crystal	symmetry	system	functional	remark	axial ⁹¹Zr hyperfine coupling b (A∥ = a + 2b) [MHz]
monoclinic ZrO2	P21/c	La on Zr's site, charge +2, spin 3/2, about C1 symmetry, nucleus: Zr with 7 O at 2.01 to 2.35 Å, 7.51 Å from the atom with the most spin	r2SCAN on HSE06 geometries	a lower, rearranged state exists; the isotropic part lacks core polarization; in a test radical the isotropic part was over 25% off the all-electron value	-0.47
ordered Hf$_{0.5}$Zr$_{0.5}$O$_{2}$	Pc, no. 7	Si–F defect pair ($\mathrm{Si_{Hf}}$–$\mathrm{F_{O}}$), polar orthorhombic phase, Hf and Zr in alternate (001) planes, charge 0, spin 1/2, on the O site with 2 Hf and 1 Zr at a mean 2.11 Å, about C1 symmetry, nucleus: Zr with 7 O at 2.10 to 2.29 Å, 3.3 Å from the atom with the most spin	r2SCAN on HSE06 geometries	this charge is never the stable one; the isotropic part lacks core polarization; in a test radical the isotropic part was over 25% off the all-electron value	-0.84
zircon (ZrSiO$_{4}$)	-	H–La defect pair ($\mathrm{H_{i}}$–$\mathrm{La_{Zr}}$), charge +2, spin 1, about C1 symmetry, nucleus: Zr with 8 O at 2.05 to 2.31 Å, 8.31 Å from the atom with the most spin	PBEsol on HSE06 geometries	the defect's images may have set the spin's place; the isotropic part lacks core polarization	-0.08